First-principles data

| compound | symmetry | case | method | remark | result |
|---|---|---|---|---|---|
| CCH₂CHCC* → CCHCHCC* + H* on Ir(100) | - | - | rev-vdW-DF2 | - | carbon-hydrogen distance in the activated complex (bond being broken) 1.46 Å; ν_imag of the transition state (magnitude, slab frozen) 795 cm⁻¹; net adsorbate charge at the transition state from Bader analysis -0.69 e; ΔE_ZPE‡ for the forward reaction -0.15 eV |
| orthorhombic Hf₀.₅Zr₀.₅O₂ thin film between (111)-oriented TiN electrodes, with 5.6 additional oxygen atoms per square nanometer | - | N atom (bonded to 6 Ti at 2.05 to 2.14 Å; 3.0 Å from the defect's centre; 1.1 Å into the electrode from the electrode's outer plane that the polarization points towards) at C on N's site (1.1 Å into the electrode from the electrode's outer plane that the polarization points towards) in a stack | LAK ΔSCF on r²SCAN geometries | atoms' shifts narrowly missed their lab check; one small model of the interface; the oxide has a head-to-head domain wall | N 1s core-level shift (CLS) referenced to the same atom in the defect-free cell -0.12 eV |
| amorphous In-Ga-Zn oxide (In:Ga:Zn = 1:2:1) | - | In atom (neighbours O at 2.08, 2.20, 2.23 and 2.31 Å; nearest metal Ga at 2.91 Å; 1.47 Å from the defect) with the most spin in its sphere at an O vacancy with one H 3.8 Å away (charge 0; as H on metal; the missing O was bonded to 1 In and 2 Ga; the metals nearest to the vacant site are In at 1.5 Å, Ga at 1.8 Å, Zn at 2.3 Å, Ga at 2.8 Å and Zn at 3.7 Å) | LAK on r²SCAN geometries | a learned potential made the glass; this form is never the stable one in HSE06 | integrated s spin density within the atom's PAW sphere 0.107 electrons; n_p↑ − n_p↓ within the atomic PAW sphere 0.084 electrons; atomic d spin population ρ_d within the PAW radius 0.003 electrons |
| α-cristobalite SiO2(101) with 4.9 single silanols per nm² | - | etch step (*NH)2(*O)SiF + HF(g) + HF(g) → (*NH)2SiF2 + *OH + HF(g) (HF breaking the Si-O back bond, with a second HF as the proton's relay; NH in place of two of the site's O neighbours), 1.63 nm² cell | r²SCAN+rVV10 | - | product Si-F bond length (new bond) 1.60 Å; product O-H bond length (new bond) 0.96 Å |
| rhombohedral ZnInGaO₄ (indium gallium zinc oxide) | R3m | substitutional cerium impurity at the zinc site, ordered cell, q = +2, no phonon-electron scattering, n_def = 1e20 cm⁻³, isotropic average | HSE06 (partly with r²SCAN force constants) + T-matrix and Boltzmann transport | the same calculation in r2SCAN missed its lab check on dopants that give free carriers; the defect's scattering is probably a little low; the real, disordered material conducts heat much less well | lattice thermal conductivity κ_L at 300 K including only the force-constant perturbation of the defect 17.2 W m-1 K-1 |
| H-adatom-decorated Zr_Mo in isolated 1L 2H-MoSe₂ | - | - | hybrid DFT (HSE06) | the same atoms are lower as another defect; such values missed their lab check | (0/-) level relative to the valence band maximum 0.70 eV; (0/-) level's depth below the conduction band minimum 1.27 eV; vacuum-aligned ε(0/-1) -5.02 eV |
| gas-phase ligand exchange MoHCp(CO)3 + SiH2Cl2 → MoCpCl(CO)3 + SiH3Cl | - | - | transition-state theory with Eckart tunneling on ωB97M-V//ωB97X-D3(BJ) | not checked against measurements; part of the path wasn't followed, so the barrier may be higher | log10 of the fraction of collisions leading to reaction at 100 °C (high-pressure limit) -27.1; log10 of the fraction of collisions leading to reaction at 200 °C (high-pressure limit) -22.6; log10 of the fraction of collisions leading to reaction at 300 °C (high-pressure limit) -19.7; log10 of the fraction of collisions leading to reaction at 400 °C (high-pressure limit) -17.6 |
| β-Si3N4 | P63/m | C on Si's site next to C on Si's site, in its lowest form at each charge | hybrid DFT (HSE06) | not checked against measurements | V_rel (q = +1, E_F = VBM) -15.4 Å3; relaxation volume ΔV_rel of the +1 charge state, Fermi energy at the conduction band edge -13.2 Å3 |
| amorphous In-Ga-Zn-O (In:Ga:Zn = 2:1:3) | - | O atom (bonded to 3 In and 1 Ga at 1.87 to 2.23 Å), defect-free quenched configuration #3 | LAK on r²SCAN geometries | such values missed their lab check; a learned potential made the glass | ¹⁷O quadrupole coupling constant (C_Q) 3.39 MHz |
| silver interstitial in amorphous La₂Si₂O₇ | - | in charge state +1, mean value across supercells | DD-PBE0 on r²SCAN geometries | not checked against measurements; a learned potential made the glass | energy barrier to migrate 10 Å from the most stable site 1.76 eV |
| hydroxylated anatase TiO₂ (001) facet with 4.7 singly coordinated OH groups per nm² | - | Zr atom (in C11H24N3Zr; bonded to 3 N and 5 C, and to O of the surface) of reacted ZrCp(NMe2)3 (turned into C11H24N3Zr (with H from the slab, on O)), surface concentration Γ = 0.78 nm⁻² | r²SCAN ΔSCF on r²SCAN+rVV10 geometries | not checked against measurements; the real surface's full reconstruction is left out; other products may be lower; less sure for a transition metal in a compound | shift in Zr 3d5/2 binding energy from Zr bonded to 3 N and 5 C in gas-phase ZrCp(NMe2)3 0.47 eV; initial-state part of the Zr 3d5/2 shift (relative to Zr bonded to 3 N and 5 C in gaseous ZrCp(NMe2)3) 1.36 eV; final-state (screening) part of the Zr 3d5/2 shift (relative to Zr bonded to 3 N and 5 C in gaseous ZrCp(NMe2)3) -0.89 eV |
| rutile germanium oxide | P4₂/mnm | substitutional chromium impurity at the germanium site, energetically preferred configuration in each charge state | hybrid DFT (HSE06) | not checked against measurements | V_rel (q = +1, E_F = VBM) -0.3 Å3; relaxation volume ΔV_rel of the +1 charge state, Fermi energy at the conduction band edge 8.1 Å3 |